DFT results

Q: What does LDA give for Ir<sub>4</sub>Ru<sub>2</sub>CrTi (#123)?
A: The mean density of states in a window of roughly ±0.4 eV centred on E<sub>F</sub> is 0.861 states/eV per atom.

Task: estimate the HSE06 result for BaCuGa3 (I4mm).
Answer: calculated band gap 0.00 eV